compound	functional	shortest interatomic distance across the interface [Å]	interface dipole (ID) [eV]
cubic GaP(110) with a cubic TbHg(110) overlayer	r²SCAN+rVV10	2.85	-0.970